Simulation summary

| Formula | Symmetry | System | Functional | Remark | Surface energy σ [J/m²] |
|---|---|---|---|---|---|
| monoclinic As2Rh2Sr | P21/c | (001) slab, 16.7 Å film | hybrid DFT (HSE06) | doubtful: it includes the strain energy of another functional's geometry | 0.92 |
| monoclinic Al2Ga2InSb5 | Cm | (010) slab, 4.4 Å film | optPBE-vdW | doubtful: it includes the strain energy of another functional's geometry | 0.47 |